Computed values

At the PBEsol level, P-decorated Σ5 (210)[001] symmetric tilt GB in face-centred cubic Cu (solute concentration per unit boundary area: 1.17 nm⁻²) (remark: the same calculation in r2SCAN missed its lab check) shows an E_seg at the most stable site (reference: most stable site in bulk Cu, negative = bound) of -0.86 eV.